W2TiVO8 [Cmmm] was studied in LDA+U (remark: not the ground state), where its net magnetization equals 0.22 μB/atom.

Within DFT (PBEsol), Ti3RuCoCu [I4/mmm] (+1.5% (001) biaxial strain, out-of-plane dimension fixed) is found to have a net magnetization of 0.10 μB/atom.

Sc3CoMn2 [P4/mmm] was studied in DFT (PBEsol), where its net magnetization equals 0.69 μB/atom.

EuPd2Si2 [P4/nmm] was studied in DFT-LDA, where its net magnetization equals 1.35 μB/atom.

IrRh2Fe3Co2 [Fmmm] was studied in r2SCAN meta-GGA, where its net magnetization equals 1.77 μB/atom.

Within vdW-DF-C09, MgTi3Fe4 [R-3m] is found to have a net magnetization of 0.21 μB/atom.

Within DFT (PBEsol), SrCaIrGaO6 [Cm] (+2% [001] uniaxial strain, lateral dimensions fixed) is found to have a net magnetization of 0.18 μB/atom.

Ti2MnAu9 [P4/mmm] was studied in DFT-LDA, where its net magnetization equals 0.61 μB/atom.

Within r2SCAN meta-GGA, NaTbSe2 [R-3m] is found to have a net magnetization of 1.50 μB/atom.

Within mBEEF, Ba2CoB2O6 [R-3m] ((0001) biaxial strain, ε = +3.6%) is found to have a net magnetization of 0.27 μB/atom.

Mn5Co6Zn [Cmmm] was studied in DFT (PBEsol), where its net magnetization equals 1.59 μB/atom.

FePd4Ni4 [C2/m] ((100) biaxial strain, ε = +1%) was studied in r2SCAN meta-GGA, where its net magnetization equals 0.88 μB/atom.

ZrCrAl6 [P4/mmm] was studied in DFT-LDA, where its net magnetization equals 0.16 μB/atom.

CeSn [I41/amd] was studied in WC, where its net magnetization equals 0.28 μB/atom.

rhombohedral dysprosium oxyfluoride was studied in HSE06 hybrid DFT, where its net magnetization equals 1.67 μB/atom.

SnMn2SeS2 [C2/m] (at the lattice parameters of SnPt2SeS2) was studied in HISS, where its net magnetization equals 1.30 μB/atom.

Within HSE03, MnWP2 [P63/mmc] is found to have a net magnetization of 0.67 μB/atom.

MnPtTe [R3m] (-0.5% uniaxial strain along [1-100]) was studied in DFT (PBEsol), where its net magnetization equals 0.00 μB/atom.

CoCu3 [Cmcm] (up-down-up-down spin configuration) was studied in r2SCAN meta-GGA, where its net magnetization equals 0.00 μB/atom.

Within PBEsol+SOC, Mn2In3 [P4/m] (at the lattice parameters of Ti2In3) is found to have a net magnetization of 1.39 μB/atom.

Within DFT-LDA, Fe5PdNi6 [Cmmm] is found to have a net magnetization of 1.44 μB/atom.

Na6FeS4 [P63mc] was studied in r2SCAN meta-GGA, where its net magnetization equals 0.36 μB/atom.

Within DFT (PBEsol), NiCo5Ge3 [P63/mcm] (at 2 GPa) is found to have a net magnetization of 0.18 μB/atom.

MnCu3Zn4 [P4/mmm] was studied in r2SCAN meta-GGA (remark: doubtful: it relaxed to a cell whose proportions differ from the given one's by over 8%), where its net magnetization equals 0.47 μB/atom.